1. orthorhombic Mg3Pt2Sn [Pmc21, No. 26]: r2SCAN ε″ (interband, 3 eV) 7.9, ε″ (interband, 5 eV) 5.7
2. orthorhombic TaNb6Pt [Amm2, No. 38]: r2SCAN ε″ (interband, 3 eV) 16, ε″ (interband, 5 eV) 15
3. tetragonal Zr2MoPd [P4/mmm, No. 123]: r2SCAN ε″ (interband, 3 eV) 19, ε″ (interband, 5 eV) 11
4. orthorhombic BaSnBi [Immm, No. 71]: r²SCAN+rVV10 ε″ (interband, 3 eV) 12, ε″ (interband, 5 eV) 7.4
5. hexagonal BaLaPd4In2 [P-6m2, No. 187]: r2SCAN ε″ (interband, 3 eV) 8.6, ε″ (interband, 5 eV) 5.7
6. orthorhombic RbYAuTe3 [Cmcm, No. 63]: r²SCAN+rVV10 ε″ (interband, 0.5 eV) 15, ε″ (interband, 0.75 eV) 12, ε″ (interband, 1 eV) 4.9, ε″ (interband, 1.25 eV) 4.1, ε″ (interband, 1.5 eV) 1.8, ε″ (interband, 2 eV) 1.5
7. tetragonal LaPt2P2 [I4/mmm, No. 139]: r2SCAN ε″ (interband, 0.5 eV) 29, ε″ (interband, 0.75 eV) 24, ε″ (interband, 1 eV) 21, ε″ (interband, 1.25 eV) 23, ε″ (interband, 1.5 eV) 19, ε″ (interband, 2 eV) 17
8. Rh2TiSb [I4/mmm]: r2SCAN ε″ (interband, 3 eV) 24, ε″ (interband, 5 eV) 8.0
9. cubic Co3FeS4 [P-43m, No. 215]: r2SCAN ε″ (interband, 3 eV) 6.1, ε″ (interband, 5 eV) 2.6
10. tetragonal Mg2Rh5PdB2 [P4/mbm, No. 127]: r2SCAN ε″ (interband, 3 eV) 11, ε″ (interband, 5 eV) 6.7
11. orthorhombic MgAu6Al5 [Cmmm, No. 65]: r2SCAN ε″ (interband, 3 eV) 5.2, ε″ (interband, 5 eV) 2.8
12. BaAg8Al4 [I4/mmm]: r2SCAN ε″ (interband, 0.5 eV) 49, ε″ (interband, 0.75 eV) 42, ε″ (interband, 1 eV) 34, ε″ (interband, 1.25 eV) 33, ε″ (interband, 1.5 eV) 25, ε″ (interband, 2 eV) 16
13. monoclinic Ba2Mg2Zn3 [C2/m, No. 12]: r2SCAN ε″ (interband, 3 eV) 9.0, ε″ (interband, 5 eV) 2.7
14. orthorhombic Y3NS2 [Immm, No. 71]: r2SCAN ε″ (interband, 0.5 eV) 16, ε″ (interband, 0.75 eV) 5.2, ε″ (interband, 1 eV) 3.8, ε″ (interband, 1.25 eV) 8.0, ε″ (interband, 1.5 eV) 4.1, ε″ (interband, 2 eV) 2.6
15. tetragonal YMgRh4In2 [P4/mmm, No. 123]: r2SCAN ε″ (interband, 0.5 eV) 28, ε″ (interband, 0.75 eV) 32, ε″ (interband, 1 eV) 30, ε″ (interband, 1.25 eV) 27, ε″ (interband, 1.5 eV) 27, ε″ (interband, 2 eV) 18
16. cubic Sr2HfIrO6 [Fm-3m, No. 225]: r2SCAN ε″ (interband, 0.5 eV) 1.2, ε″ (interband, 0.75 eV) 0.27, ε″ (interband, 1 eV) 0.09, ε″ (interband, 1.25 eV) 0.03, ε″ (interband, 1.5 eV) 0.00, ε″ (interband, 2 eV) 0.00
17. Sr2Pd4Si3 [Cmce]: r2SCAN ε″ (interband, 3 eV) 7.7, ε″ (interband, 5 eV) 6.4
18. tetragonal LaAu4Cd2 [I4/mmm, No. 139]: r2SCAN ε″ (interband, 3 eV) 11, ε″ (interband, 5 eV) 5.3
19. Ca3Cu9Al2 [Immm]: r2SCAN ε″ (interband, 3 eV) 6.2, ε″ (interband, 5 eV) 5.2
20. CrB-type LuGa: r2SCAN ε″ (interband, 0.5 eV) 30, ε″ (interband, 0.75 eV) 28, ε″ (interband, 1 eV) 26, ε″ (interband, 1.25 eV) 21, ε″ (interband, 1.5 eV) 21, ε″ (interband, 2 eV) 14
21. trigonal MoNiP8 [P-31c, No. 163]: r2SCAN ε″ (interband, 3 eV) 19, ε″ (interband, 5 eV) 17
22. tetragonal V2MnB2 [P4/mbm, No. 127]: r2SCAN ε″ (interband, 3 eV) 21, ε″ (interband, 5 eV) 11
23. tetragonal Ni3RuAl4 [P4/mmm, No. 123]: r2SCAN ε″ (interband, 3 eV) 6.3, ε″ (interband, 5 eV) 8.4
24. orthorhombic CaYMg6 [Amm2, No. 38]: r2SCAN ε″ (interband, 0.5 eV) 93, ε″ (interband, 0.75 eV) 55, ε″ (interband, 1 eV) 38, ε″ (interband, 1.25 eV) 27, ε″ (interband, 1.5 eV) 22, ε″ (interband, 2 eV) 11